[transition-state theory on ωB97M-V//r²SCAN+rVV10] OH-terminated amorphous HfO₂ (6.7 OH nm⁻²), trichloro(cyclopentadienyl)hafnium adsorbed on a full inhibitor layer of acetylacetone (enol) (bound by Hacac + OH* → C5H7O2* + H2O; 3.3 per nm²), supercell area 1.19 nm², p_gas = 10 Pa (remark: not checked against measurements; one patch of a glass that a learned potential made; with estimated vibrations): log10 of the equilibrium fractional coverage by the intact molecule, ignoring reactions (250 °C) = -8.2
[transition-state theory on rev-vdW-DF2//r²SCAN+rVV10] TiN (100), bare, tricarbonyl(trimethylenemethane)ruthenium adsorbed on a full inhibitor layer of iodoethane (bound by EtI → C2H5* + I*; 1.7 per nm²), less one molecule per cell,, supercell area 1.78 nm², p_gas = 10 Pa (remark: not checked against measurements; a better pose may have been missed; its electronic state is in doubt; with estimated vibrations): log10 of the equilibrium fractional coverage by the intact molecule, ignoring reactions (250 °C) = -6.6
[transition-state theory on HSE06-D3(BJ)//r²SCAN+rVV10] α-cristobalite SiO2(101) with 4.9 NH2 per nm², methoxo(methyl)bis(methylcyclopentadienyl)hafnium adsorbed, 1.63 nm² cell, gas at 10 Pa (remark: not checked against measurements; the slab has a lower form; the surface is metastable, as it has a lower form): log10 of the equilibrium fractional coverage by the intact molecule, ignoring reactions (250 °C) = -5.6
[transition-state theory on optB88-vdW//r²SCAN+rVV10] bare W(110), isopropoxodimethylaluminium adsorbed on a full inhibitor layer of aniline (bound by aniline → C6H6N* + ½ H2; 2.7 per nm²), 1.48 nm² cell, gas at 10 Pa (remark: not checked against measurements; with estimated vibrations): log10 of the equilibrium fractional coverage by the intact molecule, ignoring reactions (250 °C) = -2.9